Task: estimate the LAK on r²SCAN geometries result for an In atom (bonded to 6 O at 2.06 to 2.43 Å) in low-density amorphous InGaZnO₄ (5.53 g/cm³) (defect-free quenched configuration #3) (remark: such values missed their lab check, which had only other elements; a learned potential made the glass).
Answer: quadrupole coupling C_Q of ¹¹⁵In -198 MHz